According to r²SCANh, rubidium lithium lutetium oxide (RbLiLu$_{2}$O$_{4}$) (R3m) has a formation enthalpy of -3.03 eV/atom.
At the r2SCAN level, bismuth sulfide (Bi$_{2}$S$_{11}$) (P$\bar{1}$) shows a theoretical band gap E$_{g}$ of 0.83 eV.
At the r2SCAN level, NaGeB3 (Pnnm) shows a formation enthalpy of -0.09 eV/atom.
According to r2SCAN, sodium cadmium molybdenum fluoride (NaCdMoF$_{6}$) (P312) has a calculated density of 4.43 g/cm3, an E$_{hull}$ (compound itself excluded from the hull) of 39 meV/atom and a cohesive energy (E$_{coh}$) of 4.08 eV/atom.
At the r2SCAN level, Co$_{12}$Fe$_{4}$Y$_{4}$B$_{3}$C (P$\bar{6}$m2) shows a V/N of 12.5 Å³ per atom.
According to HSE06, potassium platinum oxide (K$_{2}$PtO$_{2}$) (Immm) has a formation enthalpy of -1.07 eV/atom.
According to r2SCAN, the Ti-Zn-Ga compound TiZn$_{3}$Ga$_{2}$ (P4/nmm) has a V/N of 14.8 Å³ per atom.
According to r²SCAN+rVV10, Nb$_{2}$KO$_{3}$N (Pmm2) has a V/N of 14.7 Å³ per atom.